Zr2RuGe2 [P4/mbm, tetragonal] | PBEsol | D(E) averaged from about 0.2 eV below to about 0.2 eV above E_F: 0.348 states/eV per atom | Hill shear modulus: 82.78 GPa | E_VRH: 213.5 GPa | C11: 248.1 GPa | C12: 169.1 GPa | C13: 114.0 GPa
CoNi2Cu2Al5 [P4mm, tetragonal] | r²SCAN (remark: doubtful) | electron spin polarization in an energy window around E_F: -3.45 %
Hf3C2N(10-10) [P-3m1, trigonal], 8.4 Å thick layer | PET-OMAD-S (machine-learned potential) | specific surface energy: 3.94 J/m2
Pt4SSe4Te3 [P1, triclinic] | optPBE-vdW | D(E) averaged from about 0.4 eV below to about 0.4 eV above E_F: 0.345 states/eV per atom
MgCd2ZnS4 [R3m, rhombohedral], neutral S-site vacancy (V_{S}) (next to 3 Mg and 1 Zn), 32-atom supercell, elemental reference states | optB88-vdW (remark: doubtful: it includes the strain energy of another functional's geometry) | E_form: 4.17 eV
Zr6PdBi2 [P31m, trigonal], neutral Zr-site vacancy (V_{Zr}) (13-fold site), 27-atom supercell, elemental reference states | HSE06 (remark: doubtful: it includes the strain energy of another functional's geometry) | E_form: 2.63 eV
HfTaNbN3 [P3m1, trigonal], neutral O interstitial defect (O_{i}), simulation box of 48 atoms | HSE06 | D(E) averaged from about 0.4 eV below to about 0.4 eV above E_F: 0.214 states/eV per atom
PdPt2NiGe2 [P3m1, trigonal], substitutional Au on the Pt site (Au_{Pt}) (next to 4 Ge, 3 Pd and 3 Pt), site fraction 1/12 | HSE06 | substitution energy E_sub: 1.18 eV
Sc8P4SeS3 [Fmm2, orthorhombic] | HSE06 | computed bandgap energy: 0.00 eV
ordered In0.75Al0.25As [Pm, monoclinic] | HSE06 | computed largest E_g near the Fermi energy: 0.931 eV | computed E_LUMO − E_HOMO: 0.931 eV
SrMg4Zn [Pmma, orthorhombic], substitutional Cd on the Mg site (Cd_{Mg}) (next to 6 Mg, 4 Sr and 2 Zn), site fraction 1/16 | PBEsol | D(E) averaged from about 0.4 eV below to about 0.4 eV above E_F: 0.487 states/eV per atom
HfPt2S6 [R-3, rhombohedral], nanosheet, 3-layer slab | HISS+SOC | computed smallest direct gap: 2.808 eV | hole eff. mass (directional harmonic avg.): 0.731 m_0